Relaxed structures from a DFT study of interstitial O at the threading edge (a-type) dislocation in AlN (P63mc)

They can include metastable forms and reference structures, such as a clean host or a free molecule. Learned potentials proposed many of the starting structures, and made any amorphous part.

The defect in the dipole's cell (Al340N340O), relaxed in r2SCAN:
681
Lattice="26.4386 0 -0.0002 1.6211 26.9622 -0.0001 0 0 9.9566" pbc="T T T"
Al 22.222 16.165 0.003
Al 19.365 16.495 0.012
Al 16.442 16.72 0.004
Al 21.046 19.08 0.007
Al 18.09 19.381 0.03
Al 15.095 19.544 0.004
Al 16.881 22.151 0.008
Al 18.734 24.707 0.002
Al 19.912 22.091 0.082
N 8.992 9.063 1.821
N 25.106 16.381 1.847
N 23.606 18.959 1.801
N 24.072 21.795 1.837
N 18.895 0.203 1.901
N 22.165 0.154 1.896
N 25.466 0.249 1.891
N 2.354 0.418 1.892
N 15.571 0.388 1.903
N 5.676 0.592 1.895
N 12.256 0.577 1.902
N 8.967 0.669 1.9
N 20.554 2.827 1.895
N 23.788 2.829 1.893
N 0.621 2.928 1.893
N 17.306 2.914 1.899
N 3.938 3.096 1.895
N 14.002 3.093 1.901
N 7.299 3.304 1.9
N 10.649 3.307 1.902
N 18.998 5.527 1.895
N 22.177 5.481 1.891
N 25.365 5.516 1.891
N 2.151 5.637 1.895
N 15.791 5.652 1.901
N 5.446 5.853 1.903
N 12.506 5.873 1.908
N 8.982 6.251 1.932
N 20.659 8.192 1.886
N 23.723 8.179 1.883
N 17.618 8.299 1.888
N 26.778 8.265 1.881
N 3.342 8.451 1.877
N 14.635 8.487 1.884
N 6.221 8.739 1.855
N 11.766 8.766 1.858
N 22.2 10.88 1.877
N 25.188 10.925 1.873
N 19.221 10.969 1.883
N 1.697 11.106 1.873
N 16.288 11.168 1.885
N 4.6 11.36 1.869
N 13.385 11.396 1.876
N 7.494 11.617 1.857
N 10.488 11.629 1.859
N 20.734 13.619 1.876
N 23.687 13.576 1.864
N 26.608 13.758 1.865
N 17.833 13.856 1.888
N 3.072 14.013 1.87
N 14.916 14.064 1.884
N 5.997 14.231 1.868
N 8.991 14.312 1.869
N 11.987 14.252 1.875
N 22.224 16.211 1.862
N 19.377 16.54 1.898
N 1.546 16.67 1.865
N 16.45 16.741 1.892
N 4.485 16.873 1.869
N 13.5 16.906 1.884
N 7.48 16.982 1.873
N 10.5 16.992 1.878
N 21.033 19.217 1.869
N 26.374 19.314 1.852
N 18.081 19.403 1.906
N 2.884 19.507 1.866
N 5.913 19.629 1.875
N 15.092 19.555 1.893
N 8.981 19.679 1.881
N 12.05 19.653 1.886
N 20.061 21.972 1.868
N 27.384 22.042 1.874
N 16.895 22.135 1.907
N 4.178 22.209 1.881
N 7.373 22.31 1.886
N 10.548 22.333 1.891
N 13.717 22.273 1.897
N 22.137 24.421 1.906
N 25.498 24.52 1.889
N 2.403 24.715 1.886
N 18.749 24.661 1.91
N 15.447 24.837 1.902
N 5.699 24.878 1.889
N 8.955 24.97 1.893
N 12.192 24.956 1.898
Al 22.648 20.509 2.246
Al 25.074 18.147 2.445
Al 25.84 21.055 2.422
Al 23.854 23.597 2.444
Al 18.916 2.014 2.475
Al 22.168 1.965 2.472
Al 25.441 2.05 2.471
Al 2.311 2.21 2.472
Al 15.619 2.184 2.479
Al 5.648 2.394 2.474
Al 12.294 2.383 2.478
Al 8.974 2.483 2.476
Al 20.577 4.625 2.477
Al 23.776 4.627 2.475
Al 0.563 4.721 2.476
Al 17.369 4.713 2.479
Al 3.837 4.883 2.478
Al 14.109 4.884 2.483
Al 7.195 5.093 2.5
Al 10.754 5.1 2.5
Al 19.104 7.323 2.483
Al 22.187 7.276 2.48
Al 25.278 7.311 2.479
Al 1.91 7.427 2.48
Al 16.053 7.446 2.486
Al 4.912 7.618 2.483
Al 13.069 7.639 2.487
Al 7.743 7.925 2.489
Al 10.253 7.943 2.494
Al 20.686 9.982 2.483
Al 23.707 9.967 2.479
Al 17.695 10.095 2.485
Al 26.715 10.057 2.477
Al 3.233 10.247 2.475
Al 14.756 10.288 2.482
Al 6.133 10.515 2.472
Al 11.858 10.541 2.477
Al 8.994 10.761 2.473
Al 22.2 12.656 2.479
Al 25.194 12.703 2.473
Al 19.222 12.754 2.486
Al 1.693 12.898 2.471
Al 16.308 12.969 2.484
Al 4.6 13.148 2.471
Al 13.394 13.185 2.481
Al 7.513 13.368 2.476
Al 10.476 13.379 2.479
Al 23.708 15.333 2.471
Al 20.717 15.384 2.49
Al 26.622 15.54 2.463
Al 17.845 15.658 2.489
Al 3.076 15.805 2.468
Al 14.925 15.858 2.486
Al 6.01 16.005 2.474
Al 11.979 16.027 2.482
Al 8.992 16.082 2.478
Al 22.23 17.938 2.465
Al 19.49 18.361 2.489
Al 1.471 18.465 2.46
Al 16.538 18.536 2.494
Al 4.432 18.658 2.468
Al 13.544 18.692 2.484
Al 7.46 18.762 2.473
Al 10.509 18.773 2.478
Al 18.466 21.173 2.488
Al 2.62 21.279 2.453
Al 15.267 21.338 2.483
Al 5.805 21.41 2.465
Al 12.115 21.439 2.478
Al 8.966 21.464 2.473
Al 20.381 23.681 2.478
Al 27.225 23.824 2.455
Al 17.052 23.923 2.479
Al 4.091 23.994 2.463
Al 7.346 24.099 2.47
Al 10.569 24.124 2.474
Al 13.791 24.064 2.478
Al 22.143 26.26 2.469
Al 25.455 26.33 2.463
Al 18.815 26.447 2.481
Al 2.348 26.505 2.466
Al 15.498 26.634 2.478
Al 5.669 26.671 2.469
Al 8.956 26.769 2.472
Al 12.215 26.757 2.475
N 22.862 20.665 4.171
N 7.71 7.838 4.342
N 10.284 7.847 4.345
N 8.995 10.731 4.33
N 23.704 15.322 4.344
N 26.629 15.524 4.349
N 22.181 17.928 4.337
N 25.054 18.132 4.319
N 18.914 2.034 4.387
N 22.169 1.987 4.384
N 25.445 2.078 4.381
N 2.313 2.241 4.382
N 15.619 2.207 4.39
N 5.652 2.422 4.388
N 12.29 2.408 4.393
N 8.974 2.506 4.391
N 20.579 4.638 4.381
N 23.776 4.642 4.379
N 0.56 4.74 4.379
N 17.372 4.726 4.385
N 3.833 4.906 4.384
N 14.114 4.902 4.39
N 7.212 5.128 4.393
N 10.74 5.131 4.396
N 19.109 7.32 4.375
N 22.187 7.277 4.373
N 25.274 7.312 4.37
N 1.897 7.422 4.367
N 16.068 7.434 4.374
N 4.881 7.595 4.361
N 13.102 7.611 4.367
N 20.684 9.972 4.371
N 23.708 9.96 4.366
N 26.719 10.045 4.363
N 17.689 10.077 4.373
N 3.238 10.228 4.363
N 14.75 10.264 4.372
N 6.138 10.488 4.353
N 11.854 10.51 4.357
N 22.197 12.644 4.363
N 19.207 12.731 4.372
N 25.202 12.691 4.357
N 1.707 12.88 4.359
N 16.289 12.94 4.375
N 4.615 13.127 4.359
N 13.38 13.161 4.369
N 7.522 13.348 4.351
N 10.468 13.358 4.355
N 20.698 15.357 4.365
N 17.814 15.613 4.379
N 3.086 15.786 4.357
N 14.908 15.836 4.377
N 6.017 15.99 4.359
N 11.969 16.011 4.368
N 8.992 16.07 4.362
N 19.404 18.262 4.382
N 1.46 18.447 4.351
N 16.518 18.516 4.387
N 4.428 18.649 4.362
N 13.536 18.683 4.379
N 7.457 18.758 4.367
N 10.505 18.768 4.372
N 25.834 21.068 4.364
N 18.449 21.158 4.409
N 2.612 21.286 4.37
N 15.271 21.341 4.394
N 5.8 21.419 4.374
N 12.117 21.445 4.383
N 8.965 21.471 4.377
N 20.401 23.71 4.4
N 23.868 23.65 4.38
N 17.055 23.941 4.397
N 27.224 23.851 4.374
N 4.09 24.017 4.377
N 7.347 24.118 4.38
N 10.57 24.14 4.384
N 13.792 24.081 4.39
N 22.142 26.286 4.39
N 25.461 26.368 4.38
N 2.351 26.537 4.379
N 18.817 26.467 4.394
N 5.672 26.7 4.382
N 15.495 26.658 4.392
N 8.957 26.792 4.385
N 12.214 26.779 4.389
O 21.448 20.71 4.733
Al 5.434 5.863 4.939
Al 12.521 5.878 4.942
Al 8.987 6.307 4.861
Al 8.993 9.004 4.942
Al 23.552 18.952 4.934
Al 26.342 19.292 4.947
Al 27.387 22.061 4.949
Al 18.891 0.228 4.964
Al 22.166 0.182 4.958
Al 25.472 0.284 4.957
Al 2.357 0.45 4.958
Al 15.572 0.408 4.967
Al 5.679 0.617 4.96
Al 12.255 0.598 4.964
Al 8.968 0.688 4.961
Al 20.553 2.845 4.962
Al 17.305 2.934 4.963
Al 23.789 2.851 4.959
Al 0.623 2.955 4.958
Al 3.938 3.124 4.957
Al 14.003 3.114 4.962
Al 7.3 3.332 4.953
Al 10.649 3.33 4.955
Al 19.002 5.535 4.963
Al 22.178 5.491 4.962
Al 25.362 5.529 4.959
Al 2.142 5.651 4.955
Al 15.802 5.66 4.959
Al 20.659 8.189 4.968
Al 23.723 8.178 4.965
Al 17.621 8.289 4.969
Al 26.776 8.261 4.963
Al 3.336 8.438 4.963
Al 14.641 8.468 4.969
Al 6.225 8.705 4.955
Al 11.762 8.728 4.958
Al 22.199 10.87 4.97
Al 25.193 10.916 4.965
Al 19.213 10.952 4.973
Al 1.707 11.09 4.962
Al 16.276 11.143 4.972
Al 4.614 11.338 4.96
Al 13.372 11.371 4.968
Al 7.507 11.588 4.96
Al 10.478 11.599 4.963
Al 20.722 13.598 4.977
Al 23.69 13.566 4.966
Al 26.621 13.742 4.959
Al 17.81 13.819 4.976
Al 3.089 13.991 4.959
Al 14.899 14.039 4.973
Al 6.012 14.21 4.962
Al 11.973 14.232 4.969
Al 8.992 14.296 4.964
Al 22.212 16.202 4.962
Al 25.104 16.367 4.954
Al 19.335 16.472 4.984
Al 1.553 16.649 4.954
Al 16.433 16.716 4.981
Al 4.492 16.857 4.961
Al 13.488 16.89 4.975
Al 7.482 16.971 4.965
Al 10.495 16.981 4.969
Al 18.066 19.376 4.994
Al 2.868 19.495 4.959
Al 15.087 19.546 4.983
Al 5.907 19.625 4.963
Al 12.048 19.65 4.973
Al 8.978 19.678 4.967
Al 24.15 21.872 4.961
Al 16.908 22.145 4.984
Al 4.175 22.223 4.958
Al 7.372 22.322 4.963
Al 10.549 22.342 4.968
Al 13.721 22.282 4.974
Al 22.132 24.458 4.962
Al 25.508 24.57 4.952
Al 2.405 24.745 4.956
Al 18.758 24.665 4.976
Al 5.7 24.901 4.96
Al 15.451 24.855 4.971
Al 8.957 24.988 4.963
Al 12.193 24.973 4.967
Al 20.902 18.994 5.113
Al 20.083 21.961 5.066
N 6.22 8.739 6.833
N 11.766 8.766 6.837
N 8.992 9.063 6.799
N 4.6 11.361 6.847
N 7.494 11.617 6.835
N 10.488 11.629 6.837
N 23.687 13.572 6.84
N 26.605 13.762 6.844
N 3.071 14.013 6.848
N 5.997 14.231 6.846
N 8.991 14.312 6.847
N 22.221 16.192 6.818
N 25.094 16.391 6.828
N 1.542 16.671 6.843
N 4.482 16.873 6.848
N 23.558 19.001 6.79
N 26.36 19.315 6.825
N 2.877 19.506 6.845
N 18.894 0.206 6.88
N 22.164 0.154 6.874
N 25.465 0.248 6.871
N 2.353 0.417 6.87
N 15.57 0.39 6.88
N 5.676 0.592 6.874
N 12.255 0.577 6.88
N 8.967 0.669 6.878
N 20.554 2.827 6.873
N 23.788 2.829 6.871
N 0.621 2.927 6.871
N 17.305 2.914 6.878
N 3.938 3.096 6.873
N 14.001 3.093 6.879
N 7.299 3.304 6.878
N 10.649 3.307 6.881
N 18.998 5.526 6.873
N 22.177 5.481 6.869
N 25.365 5.516 6.869
N 2.151 5.637 6.873
N 15.791 5.652 6.879
N 5.446 5.854 6.881
N 12.506 5.873 6.886
N 8.982 6.251 6.91
N 20.659 8.191 6.864
N 23.723 8.179 6.861
N 17.618 8.298 6.866
N 26.778 8.265 6.859
N 3.341 8.451 6.856
N 14.634 8.486 6.863
N 22.2 10.878 6.855
N 25.188 10.924 6.85
N 19.22 10.966 6.861
N 1.696 11.108 6.851
N 16.286 11.165 6.864
N 13.384 11.396 6.854
N 20.731 13.613 6.854
N 17.829 13.848 6.868
N 14.915 14.063 6.863
N 11.986 14.252 6.853
N 19.363 16.52 6.877
N 16.446 16.738 6.871
N 13.497 16.906 6.863
N 7.479 16.982 6.852
N 10.498 16.992 6.856
N 18.073 19.391 6.879
N 5.91 19.628 6.853
N 15.086 19.554 6.872
N 8.979 19.679 6.859
N 12.048 19.653 6.865
N 24.016 21.785 6.862
N 20.06 21.966 6.903
N 27.374 22.039 6.854
N 16.89 22.135 6.884
N 4.175 22.208 6.86
N 7.371 22.31 6.864
N 10.546 22.333 6.869
N 13.714 22.274 6.875
N 22.129 24.428 6.883
N 25.492 24.517 6.869
N 2.401 24.713 6.865
N 18.746 24.663 6.884
N 15.447 24.837 6.881
N 5.698 24.877 6.868
N 8.954 24.97 6.872
N 12.191 24.956 6.876
N 20.986 19.138 6.954
Al 25.44 2.049 7.45
Al 1.691 12.901 7.449
Al 4.599 13.149 7.45
Al 23.704 15.326 7.448
Al 26.615 15.547 7.442
Al 3.073 15.806 7.446
Al 25.048 18.164 7.416
Al 1.461 18.465 7.439
Al 4.427 18.658 7.446
Al 22.554 20.5 7.432
Al 25.829 21.046 7.418
Al 18.459 21.172 7.443
Al 2.616 21.278 7.434
Al 5.803 21.41 7.444
Al 23.832 23.605 7.433
Al 20.364 23.685 7.444
Al 27.221 23.821 7.436
Al 4.089 23.993 7.442
Al 7.346 24.099 7.448
Al 22.14 26.263 7.447
Al 25.452 26.328 7.444
Al 2.347 26.503 7.445
Al 5.668 26.671 7.447
Al 18.916 2.015 7.454
Al 22.167 1.965 7.45
Al 2.311 2.21 7.451
Al 15.619 2.185 7.456
Al 5.647 2.394 7.452
Al 12.294 2.383 7.456
Al 8.973 2.483 7.454
Al 20.577 4.625 7.455
Al 23.776 4.627 7.453
Al 0.563 4.72 7.454
Al 17.369 4.713 7.458
Al 3.836 4.883 7.457
Al 14.108 4.885 7.461
Al 7.194 5.093 7.478
Al 10.754 5.1 7.478
Al 19.104 7.323 7.461
Al 22.187 7.275 7.458
Al 25.278 7.31 7.457
Al 1.91 7.427 7.459
Al 16.053 7.446 7.464
Al 4.911 7.619 7.461
Al 13.069 7.639 7.465
Al 7.743 7.925 7.467
Al 10.253 7.943 7.472
Al 20.686 9.981 7.461
Al 23.707 9.967 7.456
Al 17.694 10.093 7.464
Al 26.715 10.056 7.455
Al 3.232 10.248 7.453
Al 14.755 10.287 7.461
Al 6.133 10.515 7.45
Al 11.857 10.541 7.455
Al 8.994 10.761 7.451
Al 19.22 12.749 7.465
Al 22.2 12.654 7.457
Al 25.193 12.702 7.451
Al 16.305 12.966 7.464
Al 13.393 13.184 7.459
Al 7.512 13.368 7.454
Al 10.475 13.379 7.457
Al 20.715 15.375 7.466
Al 17.836 15.647 7.472
Al 14.922 15.857 7.464
Al 6.008 16.005 7.452
Al 11.977 16.026 7.46
Al 8.991 16.082 7.456
Al 22.23 17.896 7.456
Al 19.447 18.322 7.51
Al 16.53 18.535 7.471
Al 13.541 18.692 7.463
Al 7.458 18.762 7.452
Al 10.507 18.773 7.457
Al 15.264 21.339 7.457
Al 12.114 21.439 7.455
Al 8.965 21.464 7.451
Al 17.052 23.922 7.451
Al 10.569 24.124 7.453
Al 13.791 24.064 7.455
Al 18.812 26.449 7.45
Al 15.497 26.634 7.454
Al 8.955 26.769 7.451
Al 12.215 26.757 7.453
N 25.274 7.311 9.349
N 1.897 7.421 9.346
N 4.881 7.595 9.34
N 13.102 7.612 9.345
N 7.711 7.838 9.321
N 10.284 7.848 9.323
N 20.683 9.971 9.349
N 23.709 9.958 9.344
N 26.721 10.043 9.342
N 3.239 10.228 9.341
N 6.138 10.487 9.331
N 11.855 10.511 9.336
N 8.996 10.732 9.308
N 22.198 12.639 9.342
N 19.206 12.729 9.35
N 25.206 12.684 9.335
N 1.709 12.879 9.337
N 4.615 13.127 9.337
N 13.382 13.162 9.347
N 7.522 13.348 9.33
N 10.469 13.358 9.333
N 20.702 15.348 9.345
N 23.714 15.301 9.324
N 26.633 15.522 9.326
N 3.087 15.786 9.336
N 6.018 15.99 9.337
N 11.971 16.012 9.346
N 8.993 16.07 9.34
N 22.229 17.847 9.305
N 25.067 18.126 9.285
N 1.462 18.446 9.329
N 4.428 18.649 9.34
N 7.458 18.758 9.346
N 25.82 21.056 9.341
N 2.607 21.286 9.349
N 18.914 2.037 9.366
N 22.169 1.985 9.362
N 25.443 2.074 9.359
N 2.313 2.239 9.36
N 15.616 2.213 9.367
N 5.652 2.422 9.367
N 12.289 2.409 9.372
N 8.973 2.506 9.37
N 20.579 4.638 9.359
N 23.776 4.641 9.357
N 0.56 4.738 9.357
N 17.372 4.728 9.363
N 3.832 4.905 9.362
N 14.113 4.904 9.368
N 7.212 5.128 9.371
N 10.739 5.131 9.374
N 19.109 7.32 9.353
N 22.187 7.276 9.351
N 16.068 7.435 9.352
N 17.688 10.077 9.351
N 14.751 10.266 9.35
N 16.294 12.945 9.354
N 17.832 15.63 9.362
N 14.915 15.838 9.356
N 19.459 18.305 9.388
N 16.539 18.52 9.367
N 13.542 18.682 9.358
N 10.508 18.768 9.351
N 22.616 20.554 9.372
N 18.427 21.162 9.371
N 15.265 21.341 9.37
N 5.799 21.419 9.352
N 12.116 21.444 9.361
N 8.964 21.471 9.356
N 23.84 23.624 9.355
N 20.375 23.757 9.369
N 27.219 23.846 9.352
N 17.051 23.946 9.375
N 4.088 24.016 9.355
N 7.346 24.118 9.358
N 10.569 24.14 9.362
N 13.791 24.081 9.368
N 22.141 26.286 9.37
N 25.455 26.355 9.36
N 2.349 26.534 9.357
N 18.81 26.487 9.367
N 5.672 26.699 9.361
N 15.494 26.662 9.37
N 8.957 26.792 9.364
N 12.213 26.779 9.367
Al 8.987 6.307 9.84
Al 18.891 0.233 9.942
Al 22.165 0.179 9.936
Al 25.468 0.278 9.934
Al 2.356 0.448 9.937
Al 15.566 0.419 9.946
Al 5.678 0.617 9.938
Al 12.254 0.6 9.943
Al 8.968 0.689 9.939
Al 20.554 2.845 9.941
Al 23.789 2.85 9.938
Al 17.304 2.936 9.941
Al 0.622 2.953 9.936
Al 3.938 3.123 9.936
Al 14.002 3.118 9.941
Al 7.3 3.332 9.931
Al 10.649 3.331 9.933
Al 19.002 5.535 9.941
Al 22.178 5.491 9.94
Al 25.362 5.528 9.938
Al 2.142 5.649 9.933
Al 15.801 5.66 9.938
Al 5.434 5.862 9.917
Al 12.521 5.88 9.92
Al 20.659 8.188 9.946
Al 23.723 8.177 9.943
Al 17.62 8.289 9.948
Al 26.777 8.259 9.941
Al 3.336 8.437 9.941
Al 14.641 8.469 9.947
Al 6.225 8.705 9.933
Al 11.762 8.729 9.937
Al 8.993 9.004 9.921
Al 22.199 10.867 9.948
Al 25.195 10.911 9.944
Al 1.708 11.089 9.94
Al 16.277 11.146 9.95
Al 4.614 11.338 9.938
Al 13.373 11.372 9.946
Al 7.507 11.588 9.939
Al 10.478 11.599 9.941
Al 23.695 13.553 9.946
Al 26.622 13.74 9.936
Al 3.089 13.99 9.937
Al 6.012 14.211 9.94
Al 11.974 14.232 9.948
Al 8.993 14.296 9.942
Al 25.106 16.364 9.927
Al 1.553 16.649 9.932
Al 4.492 16.857 9.939
Al 7.483 16.971 9.943
Al 10.497 16.981 9.947
Al 23.557 18.93 9.904
Al 26.341 19.288 9.926
Al 2.868 19.495 9.936
Al 5.908 19.625 9.942
Al 8.979 19.678 9.946
Al 24.048 21.799 9.89
Al 27.372 22.055 9.925
Al 4.172 22.223 9.936
Al 7.371 22.321 9.941
Al 10.548 22.342 9.946
Al 22.129 24.456 9.942
Al 25.494 24.546 9.929
Al 2.401 24.741 9.934
Al 5.7 24.901 9.938
Al 15.445 24.86 9.95
Al 8.956 24.988 9.941
Al 12.192 24.973 9.945
Al 19.212 10.951 9.952
Al 20.722 13.592 9.955
Al 17.817 13.828 9.954
Al 14.901 14.041 9.952
Al 13.492 16.89 9.954
Al 12.051 19.649 9.952
Al 13.717 22.282 9.953
